Within transition-state theory on rev-vdW-DF2//r²SCAN+rVV10, tetraisopropoxohafnium adsorbed on a full inhibitor layer of bis(dimethylamino)dimethylsilane (bound by SiMe2(NMe2)2 + H* → SiC4H12N* + C2H7N; 1.7 per nm²) on a-HfO2 with an OH site density of 6.7 sites/nm² (cell footprint 1.19 nm²) (remark: not checked against measurements; crowded by its periodic images; one patch of a glass that a learned potential made; with estimated vibrations) is found to have an Arrhenius activation energy E_a,des for desorption of the intact molecule, T = 250 °C of 0.76 eV, a log10 of the molecular desorption rate constant in s⁻¹ at 150 °C of 10.7 and a log10 of the molecular desorption rate constant in s⁻¹ at 250 °C of 12.5.